Simulation summary

At the HSE06 level, a (010) thin film of Cu2 S3 Sn1 (about 11 Å thick (on the ordered crystal's own axes), with Te for the outermost S) shows an ionization energy of 4.32 eV.
At the HSEsol level, the Pb1 Te2 (001) surface (space group Pa-3, No. 205) (7.6 Å film) shows an ionization energy of 4.76 eV.
At the HSE12s level, the Cs2 Se4 Sr1 Zn2 (110) surface (space group C2/m, No. 12) (12.2 Å film) shows an ionization energy of 5.51 eV.
At the HSE06 level, the (111) surface of Cs2PoI6 (space group Fm-3m) (13.5 Å film) shows an ionization energy of 6.49 eV.